Simulation summary

Within MACE-MPA-0 (machine-learned potential), SrYMg4Ir2 [Amm2] is found to have a heat of formation of -0.4 eV per atom.
Hf2Zr2C2SeS [P3m1] (P3m1 ordering, 37% unlike pairs) was studied in DFT-LDA (remark: doubtful: it includes the strain energy of another functional's geometry), where its energy measured from that of the P-6m2 ordering with an unlike-pair fraction of 32% equals 0.837 meV/atom.